Calculated properties

Crystal  Case  Method  Remark  Desorption energy of the etch product [eV]
fluorinated (1̄11) surface of monoclinic HfO₂ with 18.3 F atoms per nm²  reaction Hf(Me2amd)3* + F* → Hf vacancy + HfF(Me2amd)3(g) (Me2amd = N,N'-dimethylacetamidinate) at a top Hf atom (originally bonded to already come out onto the surface, 6.3 Å from its site, and has 6 F), after surface restructuring, in a cell of 1.31 nm²  HSE06-D3(BJ)//r²SCAN+rVV10  not checked against measurements; the surface has many rebuilt forms, and lower ones may exist; the surface is metastable, as it has a lower form  4.23
(112̄0)-oriented α-AlF₃  reaction Al(CO)* + 3 F* → Al vacancy + AlF3(CO)(g) at a top Al atom (originally bonded to 5 F), 1.39 nm² surface cell  rev-vdW-DF2//r²SCAN+rVV10  not checked against measurements  3.63